| crystal | space group | system | method | result |
|---|---|---|---|---|
| FeAuZn | P4/nmm | 197Au Mössbauer spectroscopy | r²SCAN | quadrupole splitting (Au) -0.29 mm/s; field gradient Vzz (Au) -2.71 ×10²¹ V/m²; field gradient's asymmetry (Au) 0.00 |
| Pd15AuSn4 | P4/mmm | 197Au Mössbauer spectroscopy | r²SCAN | quadrupole splitting (Au) 0.25 mm/s; field gradient Vzz (Au) 2.36 ×10²¹ V/m²; field gradient's asymmetry (Au) 0.00 |
| Zr2Co2Ir2ZnIn | P-4m2 | 193Ir Mössbauer spectrum | r²SCAN | quadrupole splitting (Ir) 0.09 mm/s; field gradient Vzz (Ir) 0.56 ×10²¹ V/m²; field gradient's asymmetry (Ir) 0.34 |
| SrRhIrSn2 | P4/nmm | 193Ir Mössbauer spectroscopy | r²SCAN | quadrupole splitting (Ir) -1.13 mm/s; field gradient Vzz (Ir) -7.33 ×10²¹ V/m²; field gradient's asymmetry (Ir) 0.00 |
| ZrTiAuIn | P4mm | 197Au Mössbauer spectroscopy | r²SCAN | quadrupole splitting (Au) -2.40 mm/s; field gradient Vzz (Au) -22.6 ×10²¹ V/m²; field gradient's asymmetry (Au) 0.00 |
| La2AuSn2 | C2/m | 197Au Mössbauer spectroscopy | r²SCAN | quadrupole splitting (Au) 1.14 mm/s; field gradient Vzz (Au) 10.7 ×10²¹ V/m²; field gradient's asymmetry (Au) 0.13 |
| PtCuAu2 | P4/mmm | 197Au Mössbauer spectrum | r²SCAN | quadrupole splitting (Au) 1.19 mm/s; field gradient Vzz (Au) 10.3 ×10²¹ V/m²; field gradient's asymmetry (Au) 0.74 |
| TiPd6Au2 | C2/m | 197Au Mössbauer spectroscopy | r²SCAN | quadrupole splitting (Au) -1.08 mm/s; field gradient Vzz (Au) -10.2 ×10²¹ V/m²; field gradient's asymmetry (Au) 0.04 |